1. Fe5Al6 (Immm), (123) surface, ending in Fe2Al3 over Fe: DFT (r2SCAN) E_surf 1.68 J m⁻²
2. MnPd6In (P4/mmm), (112) surface, ending in MnPd6In over MnPd6In: DFT (r2SCAN) sphere-integrated magnetic moment of the topmost manganese atoms 4.26 Bohr magnetons